Ag₃Zr₃S₈ (space group No. 166); r²SCAN; Ag 4d orbital occupancy per atom 9.7; occupied Ag 4d band center relative to the Fermi level -3.55 eV; Zr 4d orbital occupancy per atom 2.6; S 3p orbital occupancy per atom 4.7; occupied S 3p band center relative to the Fermi level -3.03 eV